Simulation summary

crystal & system & functional & remark & initial-state ΔBE(Zn 1s) vs. the Zn mean in the defect-free film [eV] & initial-state Zn 1s core-level binding energy shift relative to the same atom in the defect-free structure [eV] \\
\hline
a-Ga-Zn-O (cation ratio Ga:Zn = 1:2) & Zn atom (with a share of the trapped electrons; neighbours O at 2.02, 2.07 and 2.17 Å; nearest metal Zn at 2.40 Å; 3.74 Å from the defect) at interstitial H (charge -1; as a hydroxyl; nearest metals Ga at 2.4 Å, Ga at 2.5 Å, Zn at 2.8 Å, Ga at 2.8 Å and Zn at 3.3 Å) & r²SCAN & not checked against measurements; a learned potential made the glass; it may ionize in a larger cell; metals trap two of the electrons, and in HSE06 such forms are almost never as stable as charge +1; includes a lasting rearrangement of the glass; without the cell's charged background, about 0.2 eV higher per unit of positive charge; with the core hole its sign may differ & 0.10 & 0.37 \\
a-In-Zn-O (cation ratio In:Zn = 1:5) & Zn atom (bonded to 4 O; 3.60 Å from the defect) at an O vacancy holding two H (charge 0; as two H on metals; the missing O was bonded to 2 In and 2 Zn; nearest metals Zn at 1.9 Å, In at 2.2 Å, In at 2.5 Å, Zn at 2.7 Å and Zn at 3.6 Å) & r²SCAN & not checked against measurements; a learned potential made the glass; with the core hole its sign may differ & -0.16 & 0.02 \\